First-principles data

RPBE//rev-vdW-DF2 gives dissociation of adsorbed N₂H₄ into 2 adsorbed NH₂ on Rh(211) at a Cl precoverage of 5.6 nm⁻² (1.07 nm² cell) (remark: any barrier to entering the layer is left out) an energy of the transition state relative to the gas-phase reactant of -0.11 eV.

r²SCAN+rVV10//rev-vdW-DF2 gives the reaction H2O2* → OOH* + H* on Mo(110) precovered with 2.3 (EtCp) per nm² (1.75 nm² cell) (remark: the same calculation in rev-vdW-DF2 missed its lab check on clean surfaces' barriers; any barrier to entering the layer is left out; only an estimate, as no saddle converged; the top lies below the separated reactants or products) an energy of the transition state relative to the gas-phase reactant of -0.71 eV.

optB88-vdW//rev-vdW-DF2 gives HCHO* → CH₂* + O* on Ru(0001) at an hfac precoverage of 1.3 nm⁻² (1.59 nm² cell, hfac: hexafluoroacetylacetonate) (remark: the same calculation in rev-vdW-DF2 missed its lab check on clean surfaces' barriers; any barrier to entering the layer is left out) an energy of the transition state relative to the gas-phase reactant of -0.49 eV.

rev-vdW-DF2 predicts that the reaction IrCp(CO)2* → Ir(CO)2* + (Cp)* on Ir(111) precovered with 5.0 O per nm² (1.61 nm² cell) (remark: this method missed its lab check on clean surfaces' barriers; DFT didn't follow the whole path) has an energy of the transition state relative to the gas-phase reactant of -2.44 eV and an energy of the transition state less that on the clean surface, both relative to the gas of 0.71 eV.